Relaxed structures from a DFT study of an N vacancy near the interface of SiO2 on GaN(1-100)

They can include metastable forms and reference structures, such as a clean host or a free molecule. Learned potentials proposed many of the starting structures, and made any amorphous part.

A periodic cell (Ga80H4N79O70Si35, charge -1), relaxed in r2SCAN:
268
Lattice="12.7344 0 0 0 10.3688 0 -0.7418 0.9081 25.2844" pbc="T T T"
N 10.885 4.71 0.397
Ga 10.897 2.736 0.587
N 4.567 4.848 0.635
Ga 10.924 7.941 0.644
Ga 1.385 8.046 0.611
N 10.844 9.896 0.64
N 1.459 10.037 0.597
Ga 1.397 2.798 0.686
N 7.7 4.616 0.689
N 1.391 4.751 0.663
Ga 7.719 8.023 0.686
Ga 4.586 2.889 0.807
Ga 4.542 8.068 0.814
N 4.617 10.022 0.827
Ga 7.721 2.704 0.941
N 7.688 9.992 0.899
Ga 12.514 0.239 1.497
Ga 9.326 5.367 1.533
Ga 12.474 5.425 1.464
N 12.502 2.19 1.564
Ga 2.959 5.483 1.601
N 9.324 7.315 1.6
N 12.539 7.377 1.578
Ga 9.338 0.216 1.72
Ga 2.979 0.285 1.698
N 2.974 2.236 1.681
N 9.396 2.16 1.714
Ga 6.161 5.431 1.662
N 2.913 7.425 1.673
N 6.149 7.375 1.69
Ga 6.14 0.271 1.844
N 6.104 2.21 1.832
N 12.492 4.781 3.334
Ga 12.501 2.819 3.412
N 2.962 4.806 3.43
N 9.326 4.771 3.397
Ga 9.326 7.97 3.444
Ga 12.521 8 3.421
N 12.519 9.966 3.367
Ga 9.358 2.82 3.514
Ga 2.957 2.852 3.507
N 6.137 4.801 3.493
Ga 2.933 8.023 3.509
Ga 6.139 7.999 3.537
N 9.336 9.928 3.515
N 2.958 9.98 3.498
Ga 6.135 2.852 3.612
N 6.134 9.949 3.612
Ga 1.34 5.421 4.337
Ga 10.924 5.413 4.325
N 10.927 7.361 4.343
Ga 1.343 0.24 4.377
Ga 10.952 0.217 4.374
N 1.346 2.196 4.37
N 7.763 2.184 4.44
N 10.948 2.171 4.392
Ga 4.532 5.443 4.41
Ga 7.754 5.42 4.388
N 1.349 7.371 4.399
N 4.524 7.388 4.441
N 7.749 7.364 4.412
Ga 4.526 0.243 4.473
Ga 7.758 0.225 4.457
N 4.525 2.199 4.459
Ga 1.352 2.814 6.22
Ga 10.925 2.806 6.226
N 1.354 4.771 6.177
N 4.541 4.79 6.238
N 7.741 4.779 6.221
N 10.901 4.759 6.16
Ga 10.915 8 6.189
N 1.364 9.954 6.206
N 10.933 9.952 6.208
Ga 4.532 2.835 6.283
Ga 7.751 2.826 6.27
Ga 1.367 7.995 6.253
Ga 4.515 8.012 6.308
Ga 7.739 8.003 6.259
N 4.531 9.964 6.285
N 7.744 9.955 6.273
N 12.503 2.15 7.131
Ga 2.933 5.448 7.141
Ga 9.339 5.409 7.142
Ga 12.483 5.402 7.096
N 12.48 7.345 7.079
N 9.346 7.361 7.141
N 2.935 2.176 7.152
N 6.149 2.191 7.161
N 9.34 2.18 7.172
Ga 6.147 5.423 7.155
N 6.138 7.373 7.168
Ga 2.929 10.577 7.194
Ga 6.137 10.603 7.173
Ga 9.352 10.594 7.155
Ga 12.522 10.559 7.161
N 2.93 7.391 7.252
N 12.447 4.745 8.922
Ga -0.249 2.813 8.954
Ga 6.15 2.835 8.996
Ga 9.332 2.82 9.016
Ga 2.936 2.855 8.969
N 2.929 4.819 8.966
N 6.156 4.786 8.987
N 9.328 4.771 8.979
Ga -0.101 7.858 8.968
Ga 6.141 8.013 9.015
Ga 9.384 8.007 8.98
N -0.181 9.879 8.982
N 2.932 9.938 9.025
N 6.139 9.967 8.992
N 9.352 9.961 8.981
Ga 2.857 7.98 9.267
N 1.345 2.185 9.836
Ga 1.282 5.6 9.77
N 4.544 2.186 9.862
N 10.922 2.17 9.922
Ga 7.755 5.408 9.931
Ga 10.91 5.404 9.924
Ga 4.545 5.45 9.88
N 7.776 7.361 9.863
N 10.976 7.355 9.919
Ga 4.536 10.581 9.93
Ga 7.739 10.619 9.879
Ga 10.968 10.568 9.892
N 7.729 2.208 9.951
N 4.588 7.387 10.002
Ga 1.363 10.591 9.956
Ga 1.365 2.943 11.587
N 1.357 4.937 11.606
Ga 4.543 2.874 11.659
N 4.564 4.825 11.682
Ga 7.799 8.036 11.657
Ga 11.03 8.014 11.746
N 7.737 9.985 11.679
N 10.972 9.963 11.712
Ga 7.708 2.847 11.814
Ga 10.94 2.861 11.751
N 7.788 4.788 11.791
N 10.911 4.808 11.776
N 1.389 10.019 11.787
N 4.545 9.978 11.755
Ga 4.566 8.03 11.902
Ga 1.674 8.056 11.938
N 2.927 2.283 12.498
N -0.167 2.196 12.586
N 9.339 2.159 12.626
Ga 2.973 5.522 12.624
N 9.378 7.435 12.632
Ga 9.351 10.592 12.574
N 6.082 2.161 12.727
Ga -0.189 5.433 12.695
Ga 6.151 5.409 12.653
N 6.292 7.355 12.658
Ga -0.19 10.575 12.699
Ga 6.148 10.557 12.679
Ga 2.964 10.668 12.736
Ga 9.358 5.455 12.792
N -0.173 7.37 12.863
N 3.292 7.362 13.309
H 9.38 2.436 13.61
Si 2.853 2.935 14.129
O 2.78 4.515 14.098
Si 0.019 2.82 14.207
O -0.206 4.401 14.208
O 5.996 4.442 14.188
Si 9.319 8.196 14.24
O 6.179 9.567 14.217
O 9.27 9.793 14.182
H 2.953 10.344 14.221
Si 5.734 2.874 14.322
Si 6.472 7.995 14.302
O -0.205 9.653 14.284
Si 12.238 8.09 14.472
O 9.426 5.01 14.572
O 1.48 2.35 14.767
O 4.232 2.449 14.808
O 7.944 7.636 14.906
O 10.697 7.737 14.925
O 11.631 1.985 15.026
Si 3.802 7.437 15.007
O 5.4 7.122 15.129
O 6.616 2.162 15.444
O 0.273 7.396 15.719
O 3.75 8.899 15.771
O 3.045 6.381 15.973
Si 9.329 4.718 16.148
O 7.875 4.135 16.534
Si 11.361 2.325 16.575
O 10.365 3.564 16.615
Si 7.246 2.695 16.823
O 8.247 1.481 17.114
O 9.579 5.899 17.223
O 0.025 2.748 17.256
Si 0.158 7.573 17.337
O 10.781 1.051 17.387
Si 3.934 9.178 17.359
Si 2.866 6.422 17.58
O 0.435 9.153 17.576
O 2.827 10.314 17.715
O 1.296 6.587 17.944
O 6.289 2.9 18.095
O 11.525 7.248 18.123
O 3.659 7.745 18.088
O 5.325 9.66 18.061
Si 9.365 1.101 18.172
O 3.485 5.122 18.313
Si 1.446 9.994 18.496
Si 10.14 6.552 18.582
Si 0.426 2.515 18.799
O 9.028 10.065 18.819
O 0.783 0.97 19.053
O 1.659 3.454 19.111
O 8.991 7.552 19.114
O 9.417 2.268 19.299
O 4.153 2.766 19.44
Si 3.114 3.991 19.415
Si 5.744 2.535 19.558
O 1.819 9.032 19.717
Si 5.653 9.835 19.662
O 11.954 2.961 19.76
Si 8.581 8.918 19.843
O 6.056 1.006 19.94
O 10.432 5.616 19.904
O 6.97 8.967 20.084
Si 10.589 2.418 20.41
O 4.332 9.499 20.566
O 6.399 3.434 20.744
Si 2.911 8.743 20.849
O 3.112 4.596 20.907
O 3.239 7.177 20.897
O 10.886 0.935 20.953
O 8.148 5.371 21.132
O 5.444 5.824 21.233
O 9.446 9.104 21.217
Si 9.751 5.108 21.294
O 10.068 3.523 21.463
Si 6.682 4.811 21.534
Si 3.845 5.861 21.552
O 12.072 9.001 21.769
Si 10.729 9.93 21.79
O 2.08 9.124 22.174
O 10.332 5.789 22.682
Si 0.592 9.289 22.795
O 3.452 5.807 23.132
O 0.325 10.878 23.108
O 6.709 4.688 23.156
O 10.537 10.44 23.306
O 2.63 0.903 23.843
O 8.209 11.049 23.821
O 8.258 6.623 23.939
O 5.424 11.086 23.882
Si 9.866 6.479 24.086
O 5.618 6.821 24.116
Si 6.891 5.862 24.247
O 0.537 8.429 24.159
Si 9.743 1.044 24.283
Si 1.095 1.295 24.262
O 10.086 2.609 24.354
O 0.782 2.858 24.362
Si 4.029 6.638 24.38
O 10.43 7.94 24.353
Si 6.857 1.179 24.542
Si 4.029 1.314 24.504
O 4.074 2.911 24.544
O 3.478 8.122 24.523
H 6.997 8.745 24.46
O 6.95 2.752 24.657
H 0.685 5.999 24.982

A periodic cell (Ga80H4N79O70Si35, charge -1), relaxed in r2SCAN:
268
Lattice="12.7344 0 0 0 10.3688 0 -0.7418 0.9081 25.2844" pbc="T T T"
N 10.895 4.695 0.406
Ga 10.908 2.72 0.587
N 4.578 4.831 0.629
Ga 10.932 7.924 0.643
Ga 1.395 8.028 0.611
N 10.856 9.879 0.629
N 1.472 10.02 0.592
Ga 1.408 2.781 0.681
N 7.715 4.599 0.696
N 1.4 4.734 0.664
Ga 7.742 8.004 0.683
Ga 4.6 2.872 0.799
Ga 4.557 8.052 0.809
N 4.631 10.005 0.818
Ga 7.738 2.686 0.935
N 7.704 9.975 0.889
Ga 12.524 0.222 1.49
Ga 9.34 5.351 1.548
Ga 12.484 5.408 1.47
N 12.514 2.172 1.558
Ga 2.971 5.464 1.598
N 9.341 7.298 1.614
N 12.545 7.359 1.574
Ga 9.352 0.197 1.715
Ga 2.993 0.267 1.689
N 9.409 2.142 1.713
N 2.988 2.217 1.67
Ga 6.173 5.414 1.661
N 2.926 7.405 1.663
N 6.169 7.357 1.678
Ga 6.157 0.253 1.833
N 6.12 2.192 1.822
N 12.503 4.76 3.337
Ga 12.51 2.799 3.406
N 2.976 4.784 3.427
N 9.346 4.755 3.412
Ga 12.525 7.982 3.414
N 12.526 9.947 3.357
Ga 2.971 2.83 3.497
Ga 9.371 2.803 3.514
N 6.155 4.782 3.493
Ga 2.947 8 3.497
Ga 6.165 7.98 3.524
Ga 9.346 7.951 3.461
N 9.349 9.908 3.51
N 2.971 9.957 3.486
Ga 6.155 2.833 3.602
N 6.154 9.929 3.598
Ga 1.352 5.397 4.335
Ga 10.948 5.395 4.348
Ga 1.353 0.217 4.361
Ga 10.962 0.198 4.372
N 1.358 2.172 4.352
N 4.544 2.176 4.439
N 7.778 2.165 4.439
N 10.959 2.154 4.389
Ga 4.546 5.419 4.41
Ga 7.77 5.402 4.398
N 1.355 7.346 4.372
N 7.764 7.346 4.425
N 10.948 7.343 4.366
N 4.548 7.362 4.408
Ga 4.544 0.222 4.453
Ga 7.773 0.205 4.453
Ga 1.362 2.789 6.2
Ga 10.936 2.8 6.222
N 1.364 4.74 6.172
N 4.556 4.762 6.239
N 7.761 4.762 6.234
N 10.937 4.753 6.192
Ga 1.367 7.963 6.215
Ga 10.949 7.975 6.222
N 1.365 9.924 6.187
N 10.941 9.929 6.201
Ga 4.556 2.811 6.262
Ga 7.766 2.807 6.27
Ga 4.543 7.982 6.264
Ga 7.755 7.985 6.277
N 4.55 9.933 6.257
N 7.757 9.937 6.27
N 2.957 2.142 7.099
N 12.511 2.14 7.106
N 2.954 7.326 7.136
N 12.521 7.323 7.127
Ga -0.208 10.554 7.142
N 6.163 2.17 7.157
N 9.355 2.167 7.173
Ga -0.199 5.383 7.154
Ga 2.93 5.385 7.153
Ga 6.158 5.402 7.159
Ga 9.364 5.396 7.155
N 9.366 7.347 7.161
N 6.142 7.351 7.176
Ga 2.943 10.556 7.151
Ga 6.145 10.578 7.16
Ga 9.365 10.577 7.154
Ga -0.22 2.745 8.945
Ga 2.954 2.739 8.936
Ga 6.159 2.827 8.989
Ga 9.349 2.82 9.016
N -0.206 4.72 8.981
N 2.941 4.714 8.973
N 6.162 4.785 9.003
N 9.363 4.775 8.998
Ga 0.019 7.934 9.003
Ga 2.728 7.939 9.02
Ga 6.089 7.989 9.024
Ga 9.416 7.992 8.999
N -0.234 9.897 8.953
N 2.972 9.899 8.96
N 6.14 9.937 8.977
N 9.349 9.947 8.983
N 1.367 1.97 9.737
N 4.569 2.153 9.85
N 7.74 2.202 9.941
N 10.931 2.171 9.92
Ga 4.516 5.427 9.873
Ga 7.775 5.405 9.933
Ga 10.971 5.404 9.935
N 7.763 7.357 9.869
N 11.052 7.355 9.947
Ga 1.37 10.436 9.904
Ga 4.533 10.554 9.888
Ga 7.732 10.607 9.86
Ga 10.956 10.573 9.888
N 4.434 7.376 9.988
Ga 1.368 4.945 10.168
Ga 1.347 2.858 11.466
Ga 4.518 2.848 11.64
Ga 10.978 2.864 11.747
N 4.553 4.814 11.687
N 1.436 6.128 11.667
Ga 7.775 8.039 11.659
N 4.533 9.973 11.718
N 7.714 9.987 11.663
N 10.939 9.958 11.71
Ga 7.716 2.847 11.801
N 7.811 4.79 11.8
N 10.96 4.825 11.795
Ga 10.97 8.024 11.778
N 1.374 9.799 11.765
Ga 4.561 8.054 11.864
Ga 1.411 7.942 12.346
N 2.908 2.194 12.449
N -0.156 2.099 12.559
N 9.352 2.175 12.611
Ga 6.159 5.392 12.636
Ga 3.027 5.599 12.643
N 6.243 7.346 12.633
Ga 9.326 10.612 12.556
N 6.081 2.168 12.713
Ga -0.167 5.536 12.72
N 9.33 7.447 12.682
Ga -0.207 10.52 12.687
Ga 2.942 10.598 12.694
Ga 6.129 10.571 12.653
Ga 9.384 5.461 12.81
N 12.345 7.445 13.086
N 3.217 7.497 13.291
H 9.391 2.439 13.597
O 2.723 4.483 13.999
Si 0.042 2.784 14.149
Si 2.833 2.897 14.053
O -0.121 4.373 14.114
O 6.003 4.449 14.185
O 6.086 9.566 14.181
O 9.128 9.835 14.164
H 2.872 10.299 14.183
Si 5.729 2.881 14.307
Si 6.381 7.996 14.276
Si 9.201 8.242 14.279
O -0.291 9.736 14.354
O 9.521 5.058 14.598
Si 12.051 8.202 14.633
O 1.488 2.312 14.74
O 4.217 2.466 14.759
O 7.832 7.644 14.915
O 11.62 2.044 15.01
Si 3.718 7.548 14.989
O 5.287 7.128 15.081
O 10.522 7.886 15.112
O 6.589 2.172 15.449
O 0.127 7.485 15.833
O 3.736 8.99 15.776
O 2.902 6.5 15.921
Si 9.388 4.738 16.166
O 7.932 4.123 16.482
Si 11.4 2.345 16.572
O 10.438 3.611 16.669
Si 7.274 2.704 16.801
O 8.264 1.477 17.082
O 0.087 2.706 17.244
O 9.593 5.916 17.258
O 10.799 1.07 17.37
Si 0.089 7.657 17.447
Si 3.909 9.233 17.37
Si 2.796 6.486 17.546
O 0.383 9.236 17.669
O 2.803 10.362 17.736
O 1.248 6.658 17.989
Si 9.376 1.082 18.144
O 6.349 2.946 18.09
O 3.629 7.782 18.056
O 5.303 9.694 18.075
O 3.43 5.166 18.225
O 11.47 7.334 18.251
Si 10.104 6.563 18.638
Si 1.441 10.054 18.556
Si 0.434 2.556 18.811
O 9.052 10.021 18.753
O 0.826 1.034 19.15
O 1.627 3.541 19.142
O 8.916 7.52 19.166
O 9.394 2.218 19.304
O 4.144 2.816 19.321
Si 3.111 4.046 19.357
Si 5.729 2.583 19.523
O 11.91 2.997 19.703
O 1.833 9.065 19.745
Si 5.642 9.882 19.672
Si 8.573 8.934 19.834
O 6.023 1.059 19.928
O 10.423 5.608 19.934
O 6.969 9.035 20.089
Si 10.584 2.405 20.391
O 4.336 9.537 20.592
O 6.341 3.478 20.731
O 10.941 0.934 20.929
O 3.191 4.629 20.854
O 3.261 7.202 20.883
Si 2.924 8.765 20.872
O 8.157 5.348 21.166
O 5.486 5.895 21.242
O 9.456 9.137 21.191
Si 9.756 5.081 21.321
O 10.063 3.491 21.462
Si 6.676 4.828 21.545
Si 3.883 5.894 21.537
O 12.082 8.99 21.763
Si 10.75 9.936 21.772
O 2.089 9.107 22.202
O 10.353 5.752 22.705
Si 0.592 9.271 22.802
O 3.478 5.809 23.112
O 0.333 10.861 23.111
O 6.675 4.678 23.165
O 10.55 10.443 23.285
O 2.642 0.893 23.836
O 8.222 11.034 23.808
O 8.268 6.587 23.931
O 5.438 11.071 23.874
Si 9.875 6.458 24.097
O 5.633 6.823 24.136
O 0.527 8.407 24.161
Si 9.754 1.033 24.273
Si 1.107 1.28 24.259
Si 6.895 5.847 24.256
O 10.424 7.926 24.35
O 10.093 2.599 24.351
O 0.792 2.843 24.357
Si 4.042 6.627 24.376
Si 6.873 1.164 24.534
Si 4.043 1.299 24.496
O 4.092 2.895 24.536
O 3.482 8.109 24.518
H 7.054 8.726 24.458
O 6.972 2.737 24.649
H 0.69 5.985 24.984

A periodic cell (Ga80H4N79O70Si35, net moment 1 μB), relaxed in r2SCAN:
268
Lattice="12.7344 0 0 0 10.3688 0 -0.7418 0.9081 25.2844" pbc="T T T"
N 10.891 4.705 0.404
Ga 10.903 2.732 0.586
N 4.574 4.843 0.632
Ga 10.929 7.937 0.638
Ga 1.391 8.043 0.604
N 10.85 9.891 0.638
N 1.464 10.034 0.596
Ga 1.403 2.795 0.679
N 7.71 4.611 0.692
N 1.396 4.748 0.661
Ga 7.734 8.018 0.68
Ga 4.593 2.885 0.801
Ga 4.551 8.064 0.802
N 4.624 10.017 0.824
Ga 7.731 2.7 0.94
N 7.697 9.987 0.897
Ga 12.519 0.237 1.488
Ga 9.334 5.363 1.534
Ga 12.478 5.423 1.458
N 12.51 2.187 1.565
Ga 2.966 5.48 1.59
N 9.336 7.311 1.61
N 12.543 7.374 1.576
Ga 9.346 0.212 1.717
Ga 2.986 0.282 1.688
N 2.981 2.233 1.678
N 9.405 2.156 1.72
Ga 6.171 5.427 1.652
N 2.92 7.421 1.666
N 6.161 7.371 1.68
Ga 6.149 0.267 1.836
N 6.112 2.206 1.831
N 12.498 4.781 3.336
Ga 12.506 2.819 3.406
N 2.97 4.806 3.427
N 9.339 4.771 3.407
Ga 9.339 7.969 3.448
Ga 12.523 8.003 3.409
N 12.523 9.967 3.366
Ga 9.367 2.82 3.515
Ga 2.965 2.851 3.498
N 6.151 4.799 3.491
Ga 2.942 8.022 3.492
Ga 6.158 7.998 3.518
N 9.345 9.926 3.519
N 2.965 9.979 3.495
Ga 6.147 2.85 3.606
N 6.146 9.947 3.61
Ga 1.347 5.421 4.323
Ga 10.937 5.414 4.33
Ga 1.349 0.244 4.361
Ga 10.959 0.22 4.372
N 1.353 2.199 4.37
N 7.772 2.184 4.446
N 10.958 2.175 4.402
Ga 4.545 5.439 4.394
Ga 7.765 5.42 4.388
N 1.352 7.372 4.384
N 4.54 7.385 4.416
N 7.759 7.364 4.42
N 10.943 7.363 4.362
Ga 4.535 0.245 4.457
Ga 7.767 0.225 4.453
N 4.533 2.198 4.455
Ga 1.358 2.822 6.21
Ga 10.934 2.817 6.229
N 1.359 4.777 6.173
N 4.557 4.786 6.231
N 7.755 4.782 6.23
N 10.921 4.772 6.18
Ga 1.364 8.007 6.213
Ga 10.93 8.007 6.199
N 1.363 9.963 6.202
N 10.943 9.96 6.216
Ga 4.546 2.832 6.273
Ga 7.761 2.828 6.27
Ga 4.547 8.016 6.257
Ga 7.751 8.006 6.261
N 4.538 9.966 6.277
N 7.753 9.957 6.278
N 2.942 2.183 7.149
N 12.514 2.177 7.15
Ga 2.946 5.426 7.112
Ga 9.352 5.415 7.148
Ga 12.505 5.413 7.109
N 12.508 7.36 7.116
N 6.157 2.192 7.165
N 9.351 2.187 7.181
Ga 6.158 5.423 7.151
N 2.949 7.374 7.161
N 6.14 7.374 7.172
N 9.36 7.368 7.155
Ga -0.207 10.588 7.153
Ga 2.934 10.591 7.168
Ga 6.144 10.604 7.166
Ga 9.359 10.601 7.157
Ga -0.225 2.834 8.972
Ga 2.944 2.842 8.967
Ga 6.156 2.837 8.995
Ga 9.341 2.829 9.02
N -0.229 4.795 8.961
N 2.942 4.811 8.956
N 6.161 4.793 8.994
N 9.35 4.784 8.993
Ga -0.113 7.95 8.969
Ga 2.864 7.97 9.038
Ga 6.121 8.014 9.012
Ga 9.385 8.013 8.987
N -0.19 9.921 8.988
N 2.928 9.928 9.003
N 6.135 9.963 8.99
N 9.356 9.967 8.991
Ga 1.354 5.565 9.835
N 1.361 2.171 9.856
N 4.548 2.18 9.862
N 10.936 2.191 9.933
Ga 4.546 5.446 9.877
Ga 7.765 5.408 9.934
Ga 10.931 5.413 9.942
N 7.764 7.363 9.864
N 11.009 7.368 9.939
Ga 4.533 10.576 9.916
Ga 7.735 10.621 9.877
Ga 10.958 10.591 9.906
N 7.735 2.211 9.951
N 4.497 7.395 9.986
Ga 1.37 10.571 9.959
Ga 1.369 2.915 11.613
Ga 4.545 2.86 11.661
N 4.556 4.819 11.68
N 1.357 4.911 11.655
Ga 7.781 8.037 11.657
N 4.529 9.971 11.741
N 7.725 9.983 11.677
N 10.96 9.961 11.726
Ga 7.709 2.843 11.814
Ga 10.941 2.857 11.769
N 7.787 4.786 11.796
N 10.91 4.806 11.794
Ga 11 8.014 11.773
N 1.386 9.948 11.792
Ga 4.551 8.034 11.88
Ga 1.52 8.027 12.205
N 2.934 2.26 12.511
N -0.162 2.17 12.602
N 9.338 2.157 12.635
Ga 2.979 5.475 12.647
N 6.252 7.347 12.63
N 9.351 7.433 12.648
Ga 9.332 10.592 12.584
N 6.082 2.154 12.721
Ga -0.21 5.4 12.739
Ga 6.147 5.395 12.651
Ga -0.204 10.561 12.711
Ga 2.967 10.65 12.736
Ga 6.137 10.555 12.672
Ga 9.348 5.45 12.811
N -0.242 7.337 12.953
N 3.199 7.377 13.265
H 9.37 2.43 13.62
O 2.821 4.486 14.13
Si 0.029 2.781 14.235
Si 2.872 2.902 14.153
O -0.193 4.363 14.237
O 5.987 4.43 14.184
O 6.118 9.553 14.2
O 9.203 9.794 14.187
H 2.924 10.307 14.215
Si 5.747 2.859 14.326
Si 6.409 7.982 14.281
Si 9.253 8.198 14.258
O -0.213 9.628 14.292
O 9.448 5.022 14.585
Si 12.16 8.087 14.55
O 1.497 2.317 14.78
O 4.253 2.405 14.814
O 7.873 7.619 14.894
O 11.642 1.94 15.04
Si 3.725 7.458 14.998
O 10.618 7.766 14.982
O 5.311 7.093 15.058
O 6.653 2.159 15.43
O 0.199 7.389 15.779
O 3.727 8.914 15.757
O 2.946 6.416 15.949
Si 9.349 4.708 16.162
O 7.891 4.131 16.532
Si 11.364 2.293 16.59
O 10.375 3.538 16.602
Si 7.26 2.691 16.825
O 8.247 1.468 17.122
O 9.617 5.882 17.239
O 0.032 2.716 17.258
O 10.776 1.027 17.401
Si 0.123 7.592 17.4
Si 3.919 9.184 17.355
Si 2.824 6.427 17.572
O 0.42 9.173 17.592
O 2.815 10.318 17.71
O 1.268 6.599 17.98
O 6.284 2.91 18.077
O 3.646 7.739 18.059
O 5.315 9.652 18.051
Si 9.357 1.075 18.185
O 11.494 7.291 18.193
O 3.458 5.118 18.267
Si 1.443 10.004 18.513
Si 10.126 6.543 18.617
Si 0.423 2.517 18.812
O 9.021 10.029 18.809
O 0.8 0.979 19.088
O 1.639 3.478 19.119
O 8.947 7.516 19.134
O 9.401 2.24 19.312
O 4.141 2.769 19.403
Si 3.107 3.999 19.393
Si 5.731 2.542 19.54
O 11.932 2.956 19.748
O 1.821 9.022 19.713
Si 5.645 9.841 19.654
O 6.049 1.013 19.913
O 10.432 5.598 19.924
Si 8.564 8.899 19.85
O 6.954 8.971 20.087
Si 10.582 2.398 20.415
O 4.322 9.517 20.558
O 6.377 3.439 20.731
O 10.892 0.914 20.945
O 3.135 4.609 20.881
O 3.253 7.187 20.896
Si 2.911 8.748 20.852
O 8.153 5.35 21.148
O 5.46 5.84 21.23
O 9.441 9.09 21.216
Si 9.753 5.083 21.312
O 10.065 3.497 21.475
Si 6.679 4.805 21.534
Si 3.861 5.868 21.543
O 12.07 8.987 21.77
Si 10.726 9.914 21.788
O 2.078 9.125 22.174
O 10.343 5.765 22.696
Si 0.589 9.28 22.794
O 3.468 5.801 23.123
O 0.324 10.87 23.11
O 6.692 4.68 23.158
O 10.539 10.43 23.303
O 2.635 0.899 23.841
O 8.215 11.046 23.817
O 8.265 6.607 23.937
O 5.431 11.081 23.882
Si 9.872 6.468 24.089
O 5.627 6.824 24.128
Si 6.894 5.853 24.245
O 0.538 8.42 24.158
Si 9.749 1.039 24.277
Si 1.099 1.291 24.256
O 10.095 2.604 24.356
O 0.786 2.853 24.36
Si 4.037 6.632 24.372
O 10.433 7.93 24.354
Si 6.865 1.176 24.539
Si 4.035 1.31 24.498
O 4.082 2.906 24.542
O 3.478 8.114 24.518
H 7.035 8.737 24.455
O 6.962 2.749 24.658
H 0.688 5.996 24.98
